DFT results

We ran r²SCAN on the Sb-doped (10-12)[1-210] symmetric tilt GB in hcp Ru (substituting for Ru 1.9 Å from the boundary plane, one solute atom per 0.69 nm²) (remark: this method missed its lab check) and found that its energy change on moving the solute from a substitutional site in bulk Ru to the segregation site is -0.15 eV.